{"compound": "BiScO₃ perovskite", "system": "stress-free, space group R3c", "method": "r²SCAN+rVV10", "remark": "not checked against measurements", "shortest pseudocubic lattice constant [Å]": 4.076, "middle pseudocubic lattice constant [Å]": 4.076, "longest pseudocubic lattice constant [Å]": 4.076, "formula unit volume Vfu [Å^3]": 67.71, "maximum displacement d_max from ideal sites [Å]": 0.75}